First-principles data

Formula & Space group & System & Method & Remark & Result \\
\hline
YFeIrSi₂(100) slab & #119 & thickness t = 4.0 Å & N12 & - & work function 3.78 eV \\
Cu₂ZnI₄ & #111 & - & hybrid DFT (HSE06) & - & lattice constant a 6.137 Å; lattice constant c 5.978 Å \\
ordered GeS₀.₂₅Se₀.₅Te₀.₂₅ & - & isolated sheet & SG4 & - & ionization energy 4.18 eV \\
Rb₂CaCl₂I₂ & #139 & - & PET-MAD-S 1.6 (machine-learned potential) & - & shear modulus (Hill average) 8.64 GPa; Young's modulus (Hill average) 21.96 GPa; elastic constant C11 42.08 GPa; elastic constant C12 9.27 GPa; elastic constant C13 4.83 GPa; elastic constant C33 26.56 GPa \\
TiMo3S8 & Pmm2 & neutral O interstitial, 24-atom cell, from the pure elements & HSE06+D3(BJ) & doubtful: it includes the strain energy of another functional's geometry & formation energy -0.19 eV \\
CuSnO₂ & #99 & - & MACE-MPA-0 (machine-learned potential) & doubtful: it includes the strain energy of another functional's geometry & energy of mixing from SnO and CuO in the P4/nmm structure 23.66 meV/atom \\
W₃Mo₂Ni(010) slab & #38 & thickness t = 4.8 Å & hybrid DFT (HSE06) & - & work function 4.20 eV \\
ordered Hf₀.₅Ti₀.₅S₂(100) slab & #4 & thickness t = 11.6 Å & PET-OMat-S (machine-learned potential) & - & surface energy 0.39 J/m2 \\
BaCa₂Au₂(110) slab & #36 & thickness t = 8.3 Å & DFT-LDA & - & work function 2.76 eV \\
Zn₂CdTe₃(100) slab & #36 & thickness t = 13.1 Å & SG4 & - & ionization energy 5.22 eV \\
Zr₂VCo₃(101̄0) slab & #194 & thickness t = 13.0 Å & AM05 & - & work function 3.07 eV \\
Rb₂LiInF₆ & #225 & - & WC & - & calculated widest gap near the Fermi level 5.553 eV; calculated gap between filled and empty levels 5.553 eV \\
Ge₃STe₂ & #1 & As-for-S substitution (As_{S}) (site 2 of 2), sublattice concentration 1/8 & DFT (PBEsol) & - & lattice constant a 4.208 Å; lattice constant b 7.068 Å; lattice constant c 10.55 Å; mean distance from the doped site to its 3 nearest neighbours 2.580 Å; change in volume per atom -0.553 % \\
antifluorite dimagnesium carbide & - & Mn-for-Mg substitution (Mn_{Mg}), sublattice concentration 1/32 & DFT-LDA & doubtful: it includes the strain energy of another functional's geometry & substitution energy 1.62 eV \\
NbCuTe₂(001) slab & #11 & thickness t = 6.9 Å & MS-B86bl & - & work function 4.07 eV \\
MnPtCu₂ & #139 & - & DFT (r2SCAN) & - & density of states within about 0.4 eV of the Fermi level 0.341 states/eV per atom; spin polarisation near the Fermi level -15.82 %; largest spin moment on one atom 4.071 μB \\
IrAsTe & #198 & neutral antisite Ir on the As sublattice (Ir_{As}), 48-site supercell, all Δμ = 0 relative to the elemental phases & DFT (PBEsol) & - & formation energy 3.00 eV \\
La₄NP₂Sb & #63 & - & DFT (PBEsol) & - & calculated band gap 0.00 eV \\
ZrTiN & Pmn21 & - & DFT (PBEsol) & without LO-TO splitting & highest zone-center phonon frequency 587 cm-1 \\
YPd₂Si₂ & #139 & - & MS-PBEl & doubtful: it includes the strain energy of another functional's geometry & formation energy -0.97 eV/atom \\
CaAgPb2 & P4/nmm & - & HISS & - & density of states within about 0.4 eV of the Fermi level 0.377 states/eV per atom \\
Mo₅Ir₄Ni & #123 & - & hybrid DFT (HSE06) & doubtful: it includes the strain energy of another functional's geometry & formation energy -0.22 eV/atom \\
TaNb3W8 & Cm & - & DFT (PBEsol) & - & calculated band gap 0.00 eV \\
palladium silicide (Pd₂Si) & #157 & Au-for-Pd substitution (Au_{Pd}) (4-fold site), sublattice concentration 1/18 & DFT-LDA & - & density of states within about 0.4 eV of the Fermi level 0.184 states/eV per atom \\